First-principles data

Formula  Space group  Case  Theory  Remark  Result
zinc-blende BP  -  +3% biaxial strain in the (001) plane  DFT (LDA)  -  strain energy 24.24 meV per atom; mean biaxial stress (tension positive) 10.92 GPa
tetragonal BiOI  P4/nmm  +1.6% biaxial strain in the (001) plane  r2SCAN+D3(BJ)  -  strain energy 4.976 meV per atom; mean biaxial stress (tension positive) 2.064 GPa
TaNO  C2/m, monoclinic  -1.5% uniaxial strain along [010]  SevenNet-0 (machine-learned potential)  -  strain energy 2.272 meV per atom; uniaxial stress (+ tensile, − compressive) -3.493 GPa
GaSc3O6  R3, rhombohedral  -2% biaxial strain in the (0001) plane  PET-OMAD-S (machine-learned potential)  -  strain energy 10.21 meV per atom; mean biaxial stress (tension positive) -7.412 GPa
TaNbO4  Pmmm  +2.4% uniaxial strain along [010]  DFT-PBEsol  doubtful  strain energy 9.234 meV per atom
SiGe7  P-43m, cubic  -1.6% biaxial strain in the (111) plane  PET-OMAD-S (machine-learned potential)  -  strain energy 5.537 meV per atom; mean biaxial stress (tension positive) -2.552 GPa
Cu6ZnGe  P-6m2  -1.6% biaxial strain in the (0001) plane  PET-OMAD-S (machine-learned potential)  -  strain energy 4.562 meV per atom; mean biaxial stress (tension positive) -3.966 GPa
Hg5Se2Te3  C2, monoclinic  -3% biaxial strain in the (001) plane  DFT-PBE  -  strain energy 9.398 meV per atom; mean biaxial stress (tension positive) -1.483 GPa
TaWMo2Se8  Pmm2, orthorhombic  -1.2% biaxial strain in the (010) plane  PBE+D3(BJ)  -  strain energy 4.213 meV per atom; mean biaxial stress (tension positive) -2.737 GPa
TlGaSeTe  R3m, rhombohedral  +1.2% shear strain between [1-100] and [0001]  optB88-vdW  doubtful: it includes the strain energy of another functional's geometry  strain energy 0.195 meV per atom
zinc-blende GaAs  -  -1.5% biaxial strain in the (001) plane  Tersoff (force field)  -  strain energy 4.427 meV per atom; mean biaxial stress (tension positive) -2.139 GPa
ZnV2O6  C2, monoclinic  +2.25% biaxial strain in the (001) plane, other dimensions held  DFT-r2SCAN  doubtful: it includes the strain energy of another functional's geometry  strain energy 6.088 meV per atom
rutile CrO2  -  +1.5% uniaxial strain along [001], other dimensions held  SevenNet-0 (machine-learned potential)  -  strain energy 2.104 meV per atom; uniaxial stress (+ tensile, − compressive) 4.457 GPa
SrSnO2  P2_1/m, monoclinic  +0.75% shear strain between [001] and [010]  PET-OMAD-S (machine-learned potential)  -  strain energy 0.114 meV per atom; shear stress τ 0.228 GPa
Ag2Ga  P-62m  +1% biaxial strain in the (0001) plane  DFT-PBE  -  strain energy 1.554 meV per atom; mean biaxial stress (tension positive) 1.509 GPa
SiSn  Cm, monoclinic  +1.5% biaxial strain in the (001) plane, other dimensions held  GFN1-xTB (tight binding)  -  strain energy 5.591 meV per atom; mean biaxial stress (tension positive) 2.169 GPa
NbP  I41md  +1% biaxial strain in the (001) plane  MS2  -  strain energy 3.477 meV per atom; mean biaxial stress (tension positive) 3.669 GPa
In2AlGaO6  R3, rhombohedral  +2.4% biaxial strain in the (0001) plane  DFT-PBEsol  -  strain energy 15.07 meV per atom; mean biaxial stress (tension positive) 9.064 GPa
BaSrZr2O6  P4/mmm, tetragonal  +3.6% biaxial strain in the (001) plane, other dimensions held  rigid-ion Morse (force field)  -  strain energy 47.21 meV per atom; mean biaxial stress (tension positive) 12.90 GPa
Y3TiO6  P-62m, hexagonal  +0.75% biaxial strain in the (0001) plane  MACE-MPA-0 (machine-learned potential)  -  strain energy 0.747 meV per atom; mean biaxial stress (tension positive) 0.906 GPa
WMoO6  Amm2  +1.12% shear strain between [010] and [001]  vdW-DF-C09  -  strain energy 0.331 meV per atom; shear stress τ 0.662 GPa
Mg2TiSiO6  R3  -1.6% biaxial strain in the (10-10) plane  PET-MAD-S 1.6 (machine-learned potential)  -  strain energy 5.447 meV per atom; mean biaxial stress (tension positive) -5.984 GPa
Ga3SbS4  I4/mmm, tetragonal  -4.5% biaxial strain in the (001) plane, other dimensions held  DFT-r2SCAN  -  strain energy 48.50 meV per atom; mean biaxial stress (tension positive) -9.716 GPa
shandite-type Co3InSnS2  -  +1.5% biaxial strain in the (11-20) plane  PET-OMat-S (machine-learned potential)  -  strain energy 4.153 meV per atom; mean biaxial stress (tension positive) 2.772 GPa